Formula & Space group & System & Functional & ε_⊥ (normal to the (001) plane) [%] \\
\hline
strontium hafnium zirconium oxide (Sr2HfZrO6) & P4/mcc, no. 124 & -0.75% biaxial strain in the (001) plane & GGA-PBE & 0.394 \\
hafnium zirconium copper silicide (HfZrCu2Si4) & P4mm, no. 99 & +2% biaxial strain in the (001) plane & GGA-PBE & -1.805 \\
lanthanum cobalt arsenide (LaCo2As2) & I4/mmm, no. 139 & +1.5% biaxial strain in the (001) plane & GGA-PBEsol & -1.926 \\
intermetallic Fe2Co3Ni3 & P-4m2, no. 115 & -2.4% biaxial strain in the (001) plane & GGA-PBEsol & 2.897 \\
Sr2TiNbO6 & I4/m & +1.5% biaxial strain in the (001) plane & GGA-PBEsol & -0.876 \\
HfWTe8 & P422 & -1.5% biaxial strain in the (001) plane & GGA-PBE & 0.336 \\
potassium zinc hydride (K3ZnH5) & I4/mcm, no. 140 & -1.5% biaxial strain in the (001) plane & GGA-PBEsol & 0.960 \\
intermetallic Co2NiIn & I4/mmm, no. 139 & +1.2% biaxial strain in the (001) plane & GGA-PBE & -1.753 \\